Calculated properties

Bi2O2Se [I4/mmm], at 2.5 GPa by GGA-PBEsol (remark: without LO-TO splitting) → highest zone-center phonon 447 cm⁻¹
Sc2InGaO6 [P-3m1] by SG4 → hole mass (harmonic mean over directions) 0.683 m_e, shear modulus (Hill average) 43.35 GPa, Young's modulus (Hill average) 119.7 GPa, elastic constant C11 248.1 GPa, elastic constant C12 208.7 GPa
KNaH4N2 [Pm] by r2SCAN meta-GGA → highest zone-centre vibration of the computed cell 3466 cm⁻¹
ScZrRhCu [F-43m], external pressure of 6 GPa by r²SCAN+D3(BJ)-ATM → density of states within about 0.2 eV of the Fermi level 0.664 states/eV per atom, mean Fermi velocity 4.333 10⁵ m/s
HfZr2C2 [C2/m] by r2SCAN meta-GGA → lattice constant a 5.751 Å, lattice constant b 9.904 Å, lattice constant c 3.317 Å, density 8.283 g/cm³, mean distance to the nearest neighbour 2.283 Å, mean distance from C to its 6 nearest neighbours 2.317 Å
BeTa [Cmcm], using the BeZr cell parameters by r2SCAN meta-GGA → electron-phonon coupling constant λ 1.280, electrons' mean free path at 300 K 1.532 nm
HfNi5 [Cmmm] by vdW-DF-cx → density of states within about 0.2 eV of the Fermi level 1.010 states/eV per atom
In2SnTe3S2 [P1] by GGA-PBEsol → mean distance from Te to its 2 nearest neighbours 2.772 Å
Ti2TaBi [P4/mmm] by HSE06 hybrid DFT → calculated band gap 0.0 eV
ordered Hf0.5Zr0.5Li [P4mm] by HSE06 hybrid DFT → volume 22 Å³ per atom
WMo2S5Te [P3m1], (0001)-plane biaxial strain: -0.5% by r²SCAN+D3(BJ) → strain normal to the (0001) plane 0.289 %
YAuCuSi2 [I-4m2] by PET-OMAD-S (machine-learned potential) → lowest optical phonon at the zone centre (negative if imaginary) 87.81 cm⁻¹
BaNiSn3 [I4mm] by PET-OMAD-S (machine-learned potential) (remark: without LO-TO splitting) → highest zone-center phonon 203 cm⁻¹
Li5NI2 [Immm] by GGA-PBEsol → density 3.185 g/cm³, mean distance to the nearest neighbour 2.155 Å, lattice constant a 4.035 Å, lattice constant b 6.393 Å, lattice constant c 12.23 Å, mean distance from the I site to its 6 nearest neighbours 2.884 Å
Ru4NiAl5 [P4/mmm] by r²SCAN+rVV10 → formation energy -0.7 eV per atom
Sr2OI2 [Ibam], -1% biaxial strain in the (100) plane by GGA-PBEsol → energy relative to the unstrained cell 0.791 meV/atom, mean in-plane stress, positive in tension -0.417 GPa